Simulation summary

Formula  Symmetry  Functional  Highest mode slope [cm-1/GPa]  Highest mode Gruneisen parameter  Least Gruneisen parameter of modes from 50 cm-1  Bulk modulus [GPa]
kagome FeSn  P6/mmm  r2SCAN meta-GGA  4.4  1.56  0.1  93